Calculated properties

When ScNbRu4 in F-43m is calculated with r²SCAN, the formation energy is -0.20 eV per atom.
We ran HSE06 on AlGaIn2Sb4 in Pm, No. 6 (remark: doubtful: it includes the strain energy of another functional's geometry) and found that its formation energy is -0.23 eV per atom.
We ran r2SCAN+D3(BJ)-ATM on GaPd2Zr in P63/mmc, No. 194 and found that its formation energy is -0.79 eV per atom.
When AlLiSe2 in P-3m1, No. 164 is calculated with RPA@r2SCAN, the formation energy is -1.25 eV per atom.